According to ωB97X-D3(BJ), gaseous TaF3(NH2)⁻ (singlet, anion of: amidotrifluorotantalum) has a largest F-Ta-N angle of 180 degrees.
At the ωB97X-D3(BJ) level, gaseous TaF5(py)⁺ (doublet, cation of: pentafluoro(pyridine)tantalum) shows a largest F-Ta-N angle of 180 degrees.